DFT results

monoclinic hafnium oxide, C(O)–H(i) center, on O bonded to 3 Hf at 2.08 Å on average, magnetization 0 μB per cell at charge +3 and 1 μB per cell at charge +2, not the lowest-energy form at charge +3 / r2SCAN (remark: it has rearranged away from the named sites; one charge is never the lowest (negative U); one vibration describes it poorly; from an extrapolated curve; such values missed their lab check) / mean number of phonons emitted (Huang–Rhys factor) on relaxing in charge state +2 from the charge +3 geometry: 94
α-quartz silica, Br(O) center, N↑ − N↓ equivalent to 0 μB at q = +1 and 1 μB at q = 0 / HISS (remark: one vibration describes it poorly; from an extrapolated curve; such values missed their lab check) / mean number of phonons emitted (Huang–Rhys factor) on relaxing in charge state 0 from the charge +1 geometry: 84